Computed values

Task: estimate the PBE0 result for InGaS2 (P-6m2) (on the lattice of InGaSe2).
Answer: calculated electronic band gap 2.1 eV

Q: What does r2SCANh give for LuSc3Ga2Al2O12 (R3) (ε_[0001] = +2.4%, uniaxial)?
A: The calculated electronic band gap is 5.7 eV.

Task: estimate the HSEsol result for BaH2 (Fm-3m).
Answer: calculated electronic band gap 2.0 eV

Q: What does DFT (PBE) give for perovskite potassium metatantalate?
A: The calculated electronic band gap is 2.2 eV.
Measurements on KTaO3 (Pm-3m) find a band gap of 3.62 eV (cubic perovskite, 286 K, second of two analyses of same data, Faraday effect).

Q: What does hybrid DFT (HSE06) give for HfSSe (P3m1) (ε_[11-20] = +1%, uniaxial) (remark: doubtful: the step to a band edge, which was taken from another method's bands, may not hold here)?
A: The calculated electronic band gap is 1.3 eV.

Task: estimate the hybrid DFT (HSE06) result for In7GaTeSe7 (P3m1).
Answer: calculated electronic band gap 0.9 eV

Q: What does rev-vdW-DF2 give for α-molybdic anhydride (+5.4% shear, axes [010] and [100])?
A: The calculated electronic band gap is 1.8 eV.
In the lab, unstrained MoO3 (Pnma) shows an optical gap of 3.05 eV (approximate).

Task: estimate the DFT (PBE) result for ordered PbTe0.5S0.5 (Imma).
Answer: calculated electronic band gap 0.0 eV